cubic Rh (space group Fm-3m), isolated 0.66 nm thick (111) slab, 3 atomic layers, with 8 H atoms/nm² adsorbed in an ordered layer on the top face
functional: DFT (r2SCAN)
remark: magnetic here, unlike the bulk, perhaps spuriously
adsorption height of H relative to the highest film atom: 0.94 angstrom
closest contact distance from adsorbed hydrogen to any rhodium atom: 1.82 angstrom

RuAl (space group Pm-3m), free-standing 1.04 nm thick (100) film, 7 atomic layers, both faces Al-terminated, with 5.6 H atoms/nm² adsorbed in an ordered layer on the top face
functional: DFT (r2SCAN)
adsorption height of H relative to the highest film atom: 1.60 angstrom
closest contact distance from adsorbed hydrogen to any aluminum atom: 1.60 angstrom